Simulation summary

* KBiHf2O6 (space group P4/mmm): MACE-MPA-0 (machine-learned potential) lowest q = 0 optical phonon frequency ν_opt (minus sign if imaginary) -160.2 1/cm
* Zr2NTe (space group Pmm2): SevenNet-l3i5 (machine-learned potential) lowest q = 0 optical phonon frequency ν_opt (minus sign if imaginary) 86.71 1/cm
* trigonal CoNiCu2 (space group P3m1, #156): EAM (force field) lowest q = 0 optical phonon frequency ν_opt (minus sign if imaginary) 77.84 1/cm
* trigonal silicon carbide (space group P3m1, #156), +2.4% (10-10) biaxial strain, out-of-plane dimension fixed: GGA-PBEsol lowest q = 0 optical phonon frequency ν_opt (minus sign if imaginary) 160.5 1/cm, average high-frequency dielectric constant 7.280, long-wavelength refractive index n_∞ averaged over polarisation directions 2.698 [measured: unstrained SiC (phase not stated): refractive index = 2.64 (at 632 nm); unstrained SiC (α): electronic permittivity = 6.7 (from n squared)]
* tetragonal KInTe2 (space group I4/mcm, #140): PET-MAD-S 1.6 (machine-learned potential) lowest q = 0 optical phonon frequency ν_opt (minus sign if imaginary) 49.69 1/cm
* tetragonal Y2BiO2 (space group I4/mmm, #139), +1.5% (001) biaxial strain, out-of-plane dimension fixed: GGA-PBEsol lowest q = 0 optical phonon frequency ν_opt (minus sign if imaginary) 55.38 1/cm
* tetragonal IrRhAl2 (space group P4/mmm, #123), -1% biaxial strain parallel to (001): LDA lowest q = 0 optical phonon frequency ν_opt (minus sign if imaginary) 126.0 1/cm
* tetragonal MoAl2 (space group I4/mmm, #139): revPBE lowest q = 0 optical phonon frequency ν_opt (minus sign if imaginary) 236.7 1/cm